DFT results

Q: What does r²SCAN give for HoNi2B2C (No. 139)?
A: The average Bader charge of Ho is 1.79 e, the average Bader charge of Ni is -0.13 e, the average Bader charge of B is 0.49 e and the average Bader charge of C is -2.49 e.

Task: estimate the r²SCAN+U result for Ba2CoO4 (No. 63).
Answer: average Bader charge of Ba 1.59 e, average Bader charge of Co 1.63 e and average Bader charge of O -1.20 e

Task: estimate the r²SCAN+U result for RbPuGe2Cl8 (No. 2).
Answer: average Bader charge of Rb 0.89 e, average Bader charge of Pu 2.08 e, average Bader charge of Ge 1.19 e and average Bader charge of Cl -0.67 e

Task: estimate the r²SCAN result for Sr3Rh6Bi5 (No. 59).
Answer: average Bader charge of Sr 1.38 e, average Bader charge of Rh -0.63 e and average Bader charge of Bi -0.07 e

Task: estimate the r²SCAN+rVV10 result for TlPdNpTe3 (No. 11).
Answer: average Bader charge of Tl 0.51 e, average Bader charge of Pd -0.23 e, average Bader charge of Np 1.61 e and average Bader charge of Te -0.63 e

Task: estimate the r²SCAN result for Ta2GaB (No. 194).
Answer: average Bader charge of Ta 1.25 e, average Bader charge of Ga -0.71 e and average Bader charge of B -1.80 e

Task: estimate the r²SCAN result for BaCuZnF7 (No. 14).
Answer: average Bader charge of Ba 1.77 e, average Bader charge of Cu 1.75 e, average Bader charge of Zn 1.53 e and average Bader charge of F -0.72 e

Task: estimate the r²SCAN result for Mg4IrAg2 (R-3m).
Answer: average Bader charge of Mg 1.52 e, average Bader charge of Ir -2.52 e and average Bader charge of Ag -1.79 e

Task: estimate the r²SCAN result for Au2InBi (R-3m).
Answer: average Bader charge of Au -0.69 e, average Bader charge of In 0.76 e and average Bader charge of Bi 0.62 e

Task: estimate the r²SCAN+U+rVV10 result for TlMnICl2 (No. 11).
Answer: average Bader charge of Tl 0.69 e, average Bader charge of Mn 1.37 e, average Bader charge of I -0.59 e and average Bader charge of Cl -0.73 e

Q: What does r²SCAN+rVV10 give for Na3ThPu2Se6 (No. 12)?
A: The average Bader charge of Na is 0.86 e, the average Bader charge of Th is 2.20 e, the average Bader charge of Pu is 1.60 e and the average Bader charge of Se is -1.33 e.

Task: estimate the r²SCAN result for ErPdAl (No. 62).
Answer: average Bader charge of Er 1.54 e, average Bader charge of Pd -2.54 e and average Bader charge of Al 1.00 e

Q: What does r²SCAN give for BaPdIn5 (P4/mmm)?
A: The average Bader charge of Ba is 1.03 e, the average Bader charge of Pd is -0.87 e and the average Bader charge of In is -0.03 e.

Q: What does r²SCAN give for Na10Be4Si4O17 (No. 215)?
A: The average Bader charge of Na is 0.88 e, the average Bader charge of Be is 1.75 e, the average Bader charge of Si is 3.30 e and the average Bader charge of O is -1.71 e.

Q: What does r²SCAN give for TaRu (Pmma)?
A: The average Bader charge of Ta is 1.20 e and the average Bader charge of Ru is -1.20 e.

Q: What does r²SCAN+rVV10 give for Ba4Bi2P (No. 12)?
A: The average Bader charge of Ba is 1.24 e, the average Bader charge of Bi is -1.55 e and the average Bader charge of P is -1.84 e.

Q: What does r²SCAN give for LaRh2As2 (No. 139)?
A: The average Bader charge of La is 1.53 e, the average Bader charge of Rh is -0.31 e and the average Bader charge of As is -0.46 e.

Q: What does r²SCAN give for Ba2TiSnO6 (No. 225)?
A: The average Bader charge of Ba is 1.58 e, the average Bader charge of Ti is 2.34 e, the average Bader charge of Sn is 2.54 e and the average Bader charge of O is -1.34 e.

Task: estimate the r²SCAN result for Ba2CaMg3 (P4/mmm).
Answer: average Bader charge of Ba 0.89 e, average Bader charge of Ca 1.19 e and average Bader charge of Mg -0.99 e

Task: estimate the r²SCAN result for LaAlO3 (No. 15).
Answer: average Bader charge of La 2.18 e, average Bader charge of Al 2.55 e and average Bader charge of O -1.58 e

Task: estimate the r²SCAN+rVV10 result for RbFeSeS (No. 12).
Answer: average Bader charge of Rb 0.84 e, average Bader charge of Fe 1.01 e, average Bader charge of Se -0.85 e and average Bader charge of S -0.99 e

Task: estimate the r²SCAN result for TaNi2B2 (No. 139).
Answer: average Bader charge of Ta 1.71 e, average Bader charge of Ni -0.17 e and average Bader charge of B -0.69 e

Task: estimate the r²SCAN+rVV10 result for La4P2Te (R-3m).
Answer: average Bader charge of La 1.26 e, average Bader charge of P -1.87 e and average Bader charge of Te -1.31 e

Q: What does r²SCAN give for TlZnPO4 (No. 4)?
A: The average Bader charge of Tl is 0.84 e, the average Bader charge of Zn is 1.39 e, the average Bader charge of P is 3.87 e and the average Bader charge of O is -1.52 e.